Pca2₁ HfO₂ with 6.25% Gd on cation sites, compensated by vacancies on 1.56% of O sites, (001) film, biaxial strain ε = -2%, one quasi-random cation arrangement in a Hf₃₀Gd₂O₆₃ cell
functional: r2SCAN+rVV10
remark: not checked against measurements; 4f levels left out
theoretical electronic band gap (counting any defect levels): 3.79 eV

self-trapped holes (a peroxide at charge +2) in amorphous In-Ga-Zn oxide (In:Ga:Zn = 1:4:1), mean over sites at the top of the valence band, Fermi level at the conduction band minimum, against the perfect film
functional: HISS
remark: a learned potential made the glass; not checked against measurements, and a related check on crystals missed
defect formation energy, q = +2: 5.02 eV

formation of cyclo[CCCH₂CHCHCHCHCH]* and H* from cyclo[CCHCH₂CHCHCHCHCH]* on the Cu(111) facet
functional: harmonic transition-state theory on optB88-vdW//rev-vdW-DF2
remark: the same calculation in rev-vdW-DF2 missed its lab check on barriers
log10 of the rate constant of the forward reaction in s⁻¹ at 200 °C: 2.8
log10 of the rate constant of the forward reaction in s⁻¹ at 300 °C: 4.7
log10 of the rate constant of the forward reaction in s⁻¹ at 400 °C: 6.1
base-10 logarithm of the per-site reverse rate constant in s⁻¹ at 300 °C and unit coverages: 6.3

reaction Rh(EtCp)(CO)* → Rh(EtCp)* + CO* on Rh(111)
functional: harmonic transition-state theory on optB88-vdW//rev-vdW-DF2
remark: the same calculation in rev-vdW-DF2 missed its lab check on barriers
log10 of the rate constant of the forward reaction in s⁻¹ at 200 °C: 11.6
log10 of the rate constant of the forward reaction in s⁻¹ at 300 °C: 11.8
log10 of the rate constant of the forward reaction in s⁻¹ at 400 °C: 12.0
base-10 logarithm of the per-site reverse rate constant in s⁻¹ at 300 °C and unit coverages: 11.4

wurtzite GaN (P6₃mc), F_N center, charge +1, spin 1/2, about Cs symmetry, nucleus: F with 3 Ga at 2.05 to 2.07 Å, part of the defect, 2.67 Å from the atom with the most spin
functional: PBEsol on HSE06 geometries
remark: this charge is never the stable one
local spin population from Voronoi analysis: 0.125 electrons

wurtzite OZn, Se_O center, charge +1, spin 1/2, about C1 symmetry, nucleus: Se with 4 Zn at 2.38 to 2.49 Å, part of the defect and with the most spin
functional: r2SCAN on HSE06 geometries
local spin population from Voronoi analysis: 0.339 electrons

SiO2 on Si0.75Ge0.25(001) strained to Si, Si dangling bond (backed by two Si and one Ge, a centre of the Pb family) near the interface, 0.9 Å into the Si0.75Ge0.25 from interface 1, total charge 0, reaction: Si• + HF → Si-F + H
functional: HISS + transition-state theory with a kT/h prefactor
remark: one path at one site in one model; the released atom ends up bonded, not free; not checked against measurements
log10(kf/s⁻¹) with zero-point energy correction at 125 °C: -5.9
log10(kf/s⁻¹) with zero-point energy correction at 400 °C: 2.0

interstitial H near the interface of amorphous HfO2 on amorphous SiO2, 0.7 Å into the amorphous SiO2 from interface 2, bonded to 1 O at charge +1, bonded to 1 Hf at charge -1, Fermi level at the VBM of amorphous HfO2, against H2 molecules
functional: DFT-HSE06
remark: one site in one model; its depth differs with its charge; not checked against measurements
formation energy (q = +1): -3.19 eV
formation energy (q = -1): 4.39 eV

Ba₂P₃Pd (P2₁/c), relaxed using the r2SCAN functional, a the shortest axis and c the longest
functional: LAK + Boltzmann transport with a constant relaxation time
remark: the same calculation in r2SCAN missed its lab check on Hall coefficients for a constant mean free path; without dispersion, so weakly bound layers or chains may lie too far apart; a component's sign depends on the scattering that is assumed; so anisotropic that a polycrystal's value can lie far from the mean
directional mean of the ordinary Hall coefficient for ωcτ ≪ 1 at 295 K (RH < 0 for electrons): 10.8 ×10⁻¹⁰ m³/C

the gas-phase ion-pair formation e⁻ + AlHFCl → AlHF⁺ + Cl⁻ + e⁻
functional: CCSD(T)//ωB97X-D3(BJ)
remark: not checked against measurements
thermochemical threshold Eth(0 K): 9.29 eV

NiAl(110)-supported Cu_4 cluster (bare support), not reacted with the substrate
functional: r2SCAN+rVV10
remark: this method missed its lab check
energy of the heaped or upright form less the flat-lying form: 0.64 eV

unimolecular decomposition of SO₂H₂(g) to S(O)H₂(g) and O(g)
functional: PBE0-D3(BJ)//ωB97X-D3(BJ)
remark: not checked against measurements
bond strength (BDE, 0 K): 4.35 eV

gas-phase dissociative ionization e⁻ + SiMe(NH2)2 → Si(NH2)2⁺ + CH3 + 2 e⁻
functional: CCSD(T)//ωB97X-D3(BJ)
remark: not checked against measurements
thermochemical threshold Eth(0 K): 9.87 eV

(Ba + Ta)-doped rutile TiO₂ (8-f.u. cell, Ti sites substituted with 1 Ba and 2 Ta), most stable configuration found, cell and ions fully relaxed, Cm symmetry, ideal rutile axes (a ≤ b)
functional: r2SCAN+rVV10
remark: not checked against measurements; the rutile cell is probably only metastable; the rutile cell is partly reconstructed
a: 5.199 Å
lattice parameter b: 5.199 Å
unit cell parameter c: 3.085 Å
V/f.u.: 40.43 Å3
largest departure of a unit-cell angle from 90°: 13.9 deg

free-standing (001) slab of polar orthorhombic (Pca21) ZrO₂ with 6 cation layers, polar c axis, -3% in-plane biaxial strain, 1 OH⁻ on the P+ face and 1 H⁺ on the P− face per 25 Å²
functional: r2SCAN on r2SCAN+rVV10 geometries
remark: not checked against measurements
specific surface energy (mean of both faces, relative to the equally strained crystal and free H2O at 0 K): 1.22 J m-2
energy relative to the bulk monoclinic (P21/c) phase without strain and free H2O at 0 K: 475.5 meV per cation
relative energy of the identically strained bulk counterpart (unstrained monoclinic P21/c bulk taken as zero): 156.0 meV per cation

melt-quenched amorphous InGaZnO₄ (quench rate 3 K/ps), O atom (bonded to 1 In, 1 Ga and 2 Zn; 3.36 Å from the defect) at interstitial H (charge +1; as a hydroxyl; nearest metals Ga at 2.3 Å, Ga at 2.7 Å, In at 2.8 Å, Zn at 2.9 Å and In at 3.0 Å)
functional: LAK on r2SCAN geometries
remark: such values missed their lab check; a learned potential made the glass; includes a lasting rearrangement of the glass
C_Q(¹⁷O): -2.51 MHz